First-principles data

When CsNiCl3 in P63/mmc is calculated with r2SCAN+U+rVV10, the hole mass (in the ab plane) is 5.0 m_e and the hole mass (along c) is 3.7 m_e. We ran r2SCAN+U on TiCoSr4O8 in Cmmm and found that its hole mass (along b) is 1.7 m_e, its hole mass (along a) is 2.7 m_e and its hole mass (along c) is 6.2 m_e. When InBrCl2 in P-1 is calculated with r2SCAN+rVV10, the hole mass (at 9° from the normal to the ab plane) is 2.1 m_e, the hole mass (at 10° from [1−10]) is 3.4 m_e and the hole mass (along [110]) is 7.1 m_e. When Cs2HgCl4 in Pnma is calculated with r2SCAN+rVV10, the hole mass (along b) is 0.64 m_e, the hole mass (along c) is 19 m_e and the hole mass (along a) is 26 m_e.